Task: estimate the r2SCAN-D4//ωB97X-D3(BJ) result for the reactant complex of the gas-phase ligand exchange WOCl4 + Al(N(CH3)2)3 → WO(N(CH3)2)Cl3 + Al(N(CH3)2)2Cl (singlet state) (remark: not checked against measurements).
Answer: ΔH(298 K) relative to separated reactants -117.3 kJ/mol

Q: What does r²SCAN give for an O atom (bonded to 2 In and 1 Zn at 1.95 to 2.12 Å) in non-crystalline In–Ga–Zn oxide with [In]:[Ga]:[Zn] = 3:1:1 (undefected host, quenched structure no. 4) (remark: such values missed their lab check; a learned potential made the glass)?
A: The NQCC C_Q for ¹⁷O is 5.05 MHz and the asymmetry parameter of the nuclear quadrupole interaction is 0.60.

Q: What does harmonic transition-state theory on rev-vdW-DF2 give for splitting of chemisorbed CHCHCHCHC into adsorbed CHCCHCHC and a hydrogen adatom on Al-terminated θ-CuAl2(001) (remark: this method missed its lab check on barriers)?
A: The log10 of the forward rate coefficient in s⁻¹ at 200 °C is 7.7, the log10 of the forward rate coefficient in s⁻¹ at 300 °C is 8.7, the log10 of the forward rate coefficient in s⁻¹ at 400 °C is 9.4 and the lg(k_rev/s⁻¹) at 300 °C, site-normalised, unit coverages is 6.4.

Task: estimate the r²SCAN result for a Zn atom (bonded to 4 O; 2.89 Å from the defect) at interstitial H (charge +1; as a hydroxyl; nearest metals In at 2.5 Å, In at 2.7 Å, In at 2.7 Å, Zn at 2.8 Å and Zn at 2.9 Å) in amorphous InZnO_x (In/Zn = 1/1) (remark: not checked against measurements; a learned potential made the glass; includes a lasting rearrangement of the glass; without the cell's charged background, about 0.2 eV higher per unit of positive charge; with the core hole its sign may differ).
Answer: initial-state ΔBE(Zn 1s) vs. the Zn mean in the defect-free film -0.34 eV and initial-state chemical shift of the Zn 1s XPS binding energy from the same atom's defect-free value -0.09 eV

Task: estimate the a collision-limit estimate on r2SCAN-D4//PBE0-D3(BJ) result for the gas-phase reaction TaCl4(NHiPr) → TaCl4 + NHiPr (remark: not checked against measurements).
Answer: upper bound on log10(k∞/s⁻¹) at 200 °C -16.2, upper bound on log10(k∞/s⁻¹) at 300 °C -9.9 and upper bound on log10(k∞/s⁻¹) at 400 °C -5.5

Q: What does one-shot HSE06 on r2SCAN+rVV10 orbitals and geometries give for a Pca2_1 HfO2 (101) slab in vacuum (8 cation layers) (polarized along c, with NH2⁻ and H⁺ bound to the positive and negative surfaces respectively, each at a coverage of 1 per 36 Å²) (remark: not checked against measurements; sensitive to the arrangement of H; the k-mesh can miss a band edge)?
A: The surface ionization energy at the positive end of the polarization is 6.95 eV, the IP on the negative side of the polarization is 6.59 eV, the electron affinity of the positive polar surface is 1.74 eV, the EA (negative polar face) is 1.38 eV and the calculated E_gap (counting any surface states) is 5.2 eV.

Task: estimate the optB88-vdW//r2SCAN+rVV10 result for an inhibitor layer of diethyl disulfide (bound by Et2S2 → 2 C2H5S*) on Ru(0001) (clean surface) (A = 1.57 nm² per cell) (remark: r2SCAN+rVV10 missed its lab check on layers' densities and losses).
Answer: saturation coverage θ_sat (filled until no sites remain or further molecules gain over 2.2 eV less than the first) 2.5 molecules per nm²

Task: estimate the r2SCAN-D4/SMD//B3LYP-D4 with no outer waters result for the aqueous equilibrium [GaF4(H2O)2]⁻ + F⁻ ⇌ [GaF5]²⁻ + 2 H2O (remark: the same calculation in ωB97M-V/SMD missed its lab check; the method's mean absolute error on like measurements is 8.8 log units).
Answer: log₁₀ K_bind (25 °C) 12.6

Task: estimate the BEEF-vdW on rev-vdW-DF2 geometries result for an ordered monolayer of the thiol C11H24S (R-SH → RS* + ½ H2, R = undecyl) on adsorbate-free Cu(100) surface (surface density 4.51 molecules per nm², 2 in each cell) (remark: not checked against measurements).
Answer: work function of the surface without the monolayer 4.73 eV

Q: What does r²SCAN give for Pt_Si in zincblende Si0.5Ge0.5 (ordered alloy, ground-state structure in each charge state) (remark: not checked against measurements)?
A: The relaxation volume at charge +1, Fermi level at the top of the valence band is 1.7 Å3, the trace of the relaxation volume tensor for q = +1, EF at the CBM is -1.1 Å3, the lower bound over defect orientations of the formation energy change per unit tensile biaxial strain in the (001) plane, charge +1, Fermi level at VBM is -50 meV/%, the upper bound over defect orientations of the formation energy change per unit tensile biaxial strain in the (001) plane, charge +1, Fermi level at VBM is 8 meV/%, the rate of change of the formation energy with uniaxial-stress tensile strain along [110], q = +1, Fermi energy at the valence band edge, lowest value over orientations is -67 meV/% and the max. dE_f/dε over orientations (uniaxial stress ∥ [110], tensile ε > 0, q = +1, EF = E_VBM) is 19 meV/%.

Task: estimate the r²SCAN result for a Ga atom (bonded to 4 O; to 5 O without the defect; 3.68 Å from the defect) at interstitial H (charge -1; as a hydroxyl; nearest metals Ga at 2.3 Å, Zn at 2.3 Å, In at 2.6 Å, Ga at 2.8 Å and Ga at 3.0 Å) in non-crystalline In–Ga–Zn oxide with [In]:[Ga]:[Zn] = 1:2:1 (remark: such values missed their lab check; a learned potential made the glass; it may ionize in a larger cell; metals trap two of the electrons, and in HSE06 such forms are almost never as stable as charge +1).
Answer: ⁷¹Ga quadrupole coupling constant (C_Q) 15.6 MHz and asymmetry parameter of the nuclear quadrupole interaction 0.37

Task: estimate the r2SCAN-D4//ωB97X-D3(BJ) result for the gas-phase dissociative ionization e⁻ + AsH2Cl → AsH2⁺ + Cl + 2 e⁻ (remark: not checked against measurements).
Answer: Eth (thermochemical, 0 K) 12.78 eV

Task: estimate the rev-vdW-DF2//r2SCAN+rVV10 result for the reaction N-H* + HfCl4 → N-HfCl3* + HCl (first ligand exchange) on TiN(111), with a full layer of NH in the places of the next N (A = 0.93 nm² per surface cell) (remark: not checked against measurements).
Answer: adsorption energy of the reactant before it reacts (negative values mean binding) -1.32 eV, reaction energy ΔE, separated reactants → separated products -1.04 eV, energy of the adsorbed products relative to the separated reactants, before desorption -1.44 eV and desorption energy of the volatile product 0.40 eV

Q: What does rev-vdW-DF2 on r2SCAN+rVV10 geometries give for one Y atom on free-standing monolayer 1H-MoS2 with one S vacancy in the upper face (remark: not checked against measurements)?
A: The activation energy for passing through the sheet from above, starting from the landing site is 6.83 eV and the penetration barrier from below, relative to the landing site is 4.37 eV.

Q: What does harmonic transition-state theory on rev-vdW-DF2 give for the reaction H2O* + I* → HI* + OH* on Si-terminated NiSi2(111) (remark: this method missed its lab check on barriers; a lower minimum lies just before the saddle; no saddle was found on the path)?
A: The log10 of the forward rate coefficient in s⁻¹ per surface site at 200 °C, for unit coverages of the reactants is 12.0, the log10 of the forward rate coefficient in s⁻¹ per surface site at 300 °C, for unit coverages of the reactants is 12.2 and the log10 of the forward rate coefficient in s⁻¹ per surface site at 400 °C, for unit coverages of the reactants is 12.3.

Task: estimate the HISS result for a water molecule taken up intact or as two OH groups by an amorphous oxide of indium, gallium and zinc in the atomic ratio 2:1:2 (at a site beside a void where it rests at charge 0 as two hydroxyls, with O bonded to In at 2.11 Å, In at 2.22 Å, and O bonded to Ga at 1.85 Å, In at 2.16 Å, Fermi level at the conduction band minimum, against water vapour) (remark: a learned potential made the glass; not checked against measurements, and a related check on crystals missed; without dispersion; one site in one model).
Answer: formation energy at charge 0 -1.11 eV

Task: estimate the HSE06 result for Cu_Si in alpha-quartz SiO2 in P3221 (lowest-energy configuration for each charge state) (remark: not checked against measurements).
Answer: transition level ε(0/-) measured from the VBM 1.90 eV, ∂(ε(0/-1) − E_VBM)/∂P 47 meV/GPa and pressure coefficient of the energy separation from the (0/-1) level up to the CBM 58 meV/GPa

Q: What does ωB97M-V without VV10//ωB97X-D3(BJ) give for gaseous In(allyl)Me2 (name: (allyl)dimethylindium)?
A: The magnitude of the dipole moment is 0.69 D.

Task: estimate the PBEsol on r2SCAN+rVV10 geometries result for a slab model of the orthorhombic Pbcn Hf0.5Zr0.5O2 (011) surface (free-standing, 3 cation layers) (indices in the a, b, c = 4.9, 5.7, 5.2 Å setting, Hf/Zr alternating plane by plane, adsorbate-free) (remark: not checked against measurements).
Answer: energy of the parent bulk crystal relative to the bulk monoclinic (P21/c) phase 146.2 meV per cation

Task: estimate the GGA-PBEsol result for polar orthorhombic (Pca21) ZrO2 with Y on 3.12% of the cation sites and Ta on 3.12% of the cation sites (σ = 0, one Zr30YTaO64 SQS supercell, coherent polarization reversal with polar/spacer layer exchange) (remark: the same calculation in r2SCAN+rVV10 missed its lab check; another path to the same state is lower; real films switch at far lower fields).
Answer: intrinsic coercive field for forward switching, from the steepest slope of the energy path 15.0 MV/cm and intrinsic coercive field for backward switching, from the steepest slope of the energy path 14.9 MV/cm

Task: estimate the r2SCAN on r2SCAN+rVV10 geometries result for a surface Rh atom (bonded to 9 Rh, and to Ta of the adsorbate; 0.1 Å above the adsorbate-free surface's top heavy atom) beside intact adsorbed Ta(NMe2)5 on bare Rh(111) slab (surface concentration Γ = 1.01 nm⁻²) (remark: at best metastable, as a reacted form is lower).
Answer: Bader effective charge of rhodium in the ground state -0.28 e and q_Bader(Rh) with the core hole (hole charge included) -0.34 e

Task: estimate the r²SCAN result for the Σ5 (310)[001] symmetric tilt grain boundary in diamond-cubic Si.
Answer: minimum Si-Si distance 2.32 Å

Task: estimate the ωB97M-V/SMD//B3LYP-D4 result for the first transition state in the aqueous cleavage of the Si-O bond of Si(OH)2F-OSiH3 (a cluster model of SiO2) by NH3 (3 further explicit waters, etchant at 1 mol/L, associative path; at this point: Si-N forms).
Answer: WBI of the Si–O bond to the leaving group 0.72, partial charge on the central Si from IAO population analysis 1.97 e, leaving-oxygen IAO charge -1.02 e and Wiberg bond index (WBI) for the incipient Si–N bond 0.13

Q: What does r2SCAN+rVV10 give for layered hexagonal (held flat) AlN with Mg on 8.33% of the cation sites and Zr on 8.33% of the cation sites (stress-free, one quasi-random Al40Mg4Zr4N48 cell) (remark: not checked against measurements)?
A: The energy difference from the wurtzite phase, E − E_wurtzite is 149.8 meV per formula unit.

Q: What does GGA-PBEsol give for polar orthorhombic (Pca21) HfO2 with Ti on 6.25% of the cation sites ((001) film at -1% biaxial strain, one quasi-random Hf30Ti2O64 cell, single domain, axis 1 the long one and 3 along the polarization as counted from fluorite) (remark: not checked against measurements)?
A: The elastic stiffness C44 is 90 GPa, the elastic stiffness C55 is 94 GPa and the elastic stiffness C66 is 141 GPa.

Task: estimate the r2SCAN with HSE06 band edges result for W_i in ordered Sc0.125Al0.875N in Cm (atomically ordered alloy) (remark: a lower state may be missing).
Answer: zero-phonon line for hole capture in charge state +1 2.96 eV, reorganization energy for hole capture by the q = +1 defect 0.58 eV, mean phonon energy of the q → q + 1 hole-capture transition with q = +1 78 meV, lower bound on the HR factor for hole capture at charge +1 7.5, classical barrier for nonradiative hole capture in charge state +1 2.44 eV and emission FWHM at 300 K for hole capture in charge state +1 0.52 eV

Task: estimate the scalar-relativistic ωB97M-V result for an isolated pair of neutral Be and Si atoms (lowest electronic state found, relative to the separate atoms) (remark: not checked against measurements).
Answer: pair interaction energy at an interatomic distance of 0.6 Å 111.3 eV, pair interaction energy at an interatomic distance of 0.7 Å 68.76 eV, pair interaction energy at an interatomic distance of 0.8 Å 45.08 eV, pair interaction energy at an interatomic distance of 0.9 Å 31.00 eV, pair interaction energy at an interatomic distance of 1 Å 21.94 eV and pair interaction energy at an interatomic distance of 1.1 Å 15.69 eV

Q: What does B2GP-PLYP-D3(BJ)//ωB97X-D3(BJ) give for the reaction Mo(CO)2(PF3)(g) + e⁻ → Mo(CO)2(g) + PF3⁺(g) + 2e⁻ (remark: not checked against measurements; a ground state's spin is unsure)?
A: The Eth (thermochemical, 0 K) is 13.94 eV.

Q: What does PBEsol at r2SCAN's lattice give for Mg_Si-N_C in 4H-SiC (4H host, defect with charge -1 and Cs point-group symmetry)?
A: The mean N–Si distance (defect N to 3 Si neighbours) is 1.821 Å.

Q: What does HSE06 give for an O vacancy in an W(110)-electrode stack of amorphous Al2O3 holding 6.2 more O per nm² (site in the amorphous Al2O3 film with 3 Al bonds, 3.6 Å from the electrode's outermost plane at interface 2, 8.8×10¹³ cm⁻²) (remark: one site in one model; only metastable here; not checked against measurements)?
A: The E_form (EF = electrode Fermi level, μ referenced to molecular O2) is 6.60 eV, the E_scav(O), this site → interstitial in the electrode interior (negative = exothermic) is 7.36 eV and the interface segregation energy of O from this site, nearer interface (negative if favourable) is 2.71 eV.

Task: estimate the GGA-PBEsol result for v_Al in Pt2Al3 in P-3m1 (remark: the same calculation in r2SCAN missed its lab check on diffusion in compounds).
Answer: Em in the basal plane 1.09 eV, Ea for diffusion in the a–b plane, formation energy included, stoichiometric material at 300 °C 2.92 eV, in-plane (basal) migration barrier Em (reference: lowest metastable intermediate on the path) 0.74 eV, migration barrier along c 1.15 eV and Ea of diffusion along [001], formation energy included, stoichiometric material at 300 °C 2.98 eV

Q: What does PBEsol + transition-state theory with r2SCAN vibrations give for Mo5Si3 in I4/mcm (ideal stoichiometry) (remark: the same calculation in r2SCAN missed its lab check on diffusion in compounds; a lower path may exist)?
A: The Arrhenius activation energy of the basal-plane mass-transport diffusion coefficient of complete formula units (not a tracer coefficient) at 300 °C is 5.71 eV, the log10 D of whole formula units (D in cm²/s, net transport, not tracer) at 100 °C, perpendicular to the c axis is -76.3, the log10 D of whole formula units (D in cm²/s, net transport, not tracer) at 300 °C, perpendicular to the c axis is -49.3 and the log10 D of whole formula units (D in cm²/s, net transport, not tracer) at 400 °C, perpendicular to the c axis is -41.8.